r2SCAN predicts that a neutral copper vacancy in K₃Cu₃W₂S₇ in P2₁ (Cu-rich limit) has a formation energy E_f of 1.30 eV.

r2SCAN gives In₆MoO₁₂ in R3̄ a volume per atom of 12.3 Å^3/atom.

r2SCAN gives a (110)-oriented surface of CoGaGe in Pnma (spin-unpolarized) (remark: perhaps lowered by a distortion) an E_surf of 0.98 J m⁻².

r2SCAN+rVV10 gives SrTi(BO3)2 in R-3 a modulus of elasticity in shear of 55 GPa and a modulus of elasticity in tension of 145 GPa.

HSE06 predicts that Ga₂HfSe₄ in P3m1 has a volume per atom of 28.3 Å^3/atom.

r2SCAN predicts that the (111) surface of Ba2Pd3PtTl2In2 in P-4m2 has an E_surf of 0.76 J m⁻².

r2SCAN gives a (201)-oriented surface of SrSn₅As₄ in P2/m an electron work function of 3.74 eV.

r2SCAN predicts that BaTm₂O₄ in P6̄ (remark: 4f moments left out) has a total magnetic moment per atom of 0.00 μB/atom.

r2SCAN+rVV10 predicts that CsLi₁₁TaSb₃S₁₆ in P2₁ has a surface area fraction of the dominant form on the equilibrium crystal shape of 55 %.

HSE06 predicts that WP₄O₁₂ in I4̄ has a calculated minimum direct band gap of 2.25 eV and a calculated energy gap including spin-orbit interaction of 2.01 eV.

r2SCAN+rVV10 predicts that CsSc16Te20 in P2/m has a total magnetic moment per atom of 0.00 μB/atom.

HSE06 gives Sc₃MoN₄ in P2/c a calculated minimum direct band gap of 1.43 eV.

r2SCAN+U predicts that Cu₂Ni₃O₂(TeO₃)₂ in R3̄m has a modulus of elasticity in shear of 24 GPa and a modulus of elasticity in tension of 65 GPa.

r2SCAN+rVV10 predicts that a (010)-oriented surface of Be₃Se₂S in Imm2 has an ionization energy of 6.33 eV.

PBE0 gives Ba₂₃Sr₆CuO₃₀ in P1 an E_form of -2.54 eV per atom.

r2SCAN+rVV10 gives KGaTe2 in I4/mcm (elements: metals) a lowest energy change on exchanging the positions of two dissimilar atoms of 3.32 eV.

HSE06 gives Zn₁₂TiS₁₃ in R3 (remark: the magnetic order is undecided) a total magnetic moment per atom of 0.08 μB/atom.

HSE06 predicts that La₃AlTe₆ in Cmc2₁ has a calculated minimum direct band gap of 1.92 eV and a calculated energy gap including spin-orbit interaction of 1.63 eV.

r2SCAN predicts that a (101̄)-oriented surface of La₆AgBi₅ in C2/m has an electron work function of 3.32 eV.

r2SCAN+rVV10 predicts that a (010)-oriented surface of Mg₃Te₂Se in Cc (atoms: as cut, against: InP) has an ionization energy (IE) calculated with a semilocal XC functional of 5.25 eV, a semi-local DFT electron affinity (EA) of 2.31 eV, an E_CBM − E_CBM(InP) at the semi-local DFT level of 2.01 eV, a semilocal valence band offset (hole barrier) from InP of -0.13 eV and a lowest charge injection barrier from InP with no hybrid-functional correction of -0.13 eV.

r2SCAN+rVV10 gives GeSb₄Te₄ in P3̄m1 a ρ of 6.40 g/cm³, an energy relative to competing phases of 23 meV/atom, a cohesive energy (E_coh) of 2.88 eV per atom and a total DOS at the Fermi energy of 0.03 per eV per atom. When GeSb4Te4 (trigonal) is measured, the density is 6.507 g/cm³ (calculated from X-ray cell).

a search for surface states (r2SCAN) predicts that stillwellite-type BaBAsO₅ has a calculated total extent of surface states into the band gap of 0.26 eV, a calculated band gap narrowing due to occupied surface states of 0.26 eV and a calculated energy depth to which empty surface states extend into the bandgap of 0.00 eV.

r2SCAN gives Li₃CuAl₂O₄F₂ in P3̄m1 a calculated energy gap of 2.19 eV.

r2SCAN predicts that HgPt₄Te₃ in P3̄m1 has a K0 of 48 GPa.